Formula; Method; Remark; Valence band offset (film relative to the substrate) [eV]; Conduction band offset (film relative to the substrate) [eV]; expt.
P6_3/mmc WS2 (0001)/6H SiC (0001)B heterojunction; r2SCAN+rVV10 with HSE06 band edges; -; 0.230; -1.18; -
Fm-3m Na2Se(111) on P63/mmc MoTe2(0001); r2SCAN+rVV10 with HSE06 band edges; -; 0.229; 1.97; -
I4_1/amd ScVO4 (100)/I4_1/amd LuVO4 (100) heterojunction; r2SCAN+rVV10 with HSE06 band edges; -; 0.154; -0.128; -
Fm-3m BaO (100)/I4/mmm Bi2O2Se (112) heterojunction; r2SCAN+rVV10 with HSE06 band edges; -; -0.858; 1.42; -
P4_2/nmc ZrO2 (101)/Fm-3m Li2Se (111) heterojunction; r2SCAN+rVV10 with HSE06 band edges; -; -2.46; -0.446; -
F-43m ZnTe (110)/R-3m RbHoSe2 (10-14) heterojunction; r2SCAN+rVV10 with HSE06 band edges; 4f levels left out; 0.501; -0.0292; -
Fm-3m KF (100)/I-42d AgAlTe2 (110) heterojunction; r2SCAN+rVV10 with HSE06 band edges; -; -3.60; 2.84; -
Fm-3m MgO (100)/Fm-3m YN (100) heterojunction; r2SCAN+rVV10 with HSE06 band edges; -; -2.70; 2.93; -
P42/mnm SnO2(110) on Pm-3m SrTiO3(110); r2SCAN+rVV10 with HSE06 band edges; -; -0.966; -1.45; the interface of SnO2 with SrTiO3: valence band offset 0.85 eV (SrTiO3's edge is the higher)
F-43m InP(111)A on P63mc CdS(0001)B, fit 2; r2SCAN+rVV10 with HSE06 band edges; -; 0.609; -0.200; the interface of InP with CdS: valence band offset 0.77 eV (in size, (100) face, crystalline CdS on InP(100), photoemission), conduction band offset 0.3 eV (CdS's edge is the higher, (110) face, crystalline CdS on InP(110), photoemission)
Fm-3m LiF (100)/R-3m LiCoO2 (10-14) heterojunction; r2SCAN+rVV10 with HSE06 band edges; -; -3.79; 3.81; the interface of LiF with LiCoO2: valence band offset 4.5 eV (in size, film, LiF thermally evaporated on LiCoO2, XPS core levels)
P6_3mc CdBr2 (0001) [4H polytype]/R-3m Sr2NI (0001) heterojunction; r2SCAN+rVV10 with HSE06 band edges; -; -1.81; -0.725; -